When NaLiS2 (P63/mmc) (+1.6% uniaxial strain along [1-100], other dimensions held) is calculated with GGA-PBEsol, the conduction-band effective mass is 0.37 m0.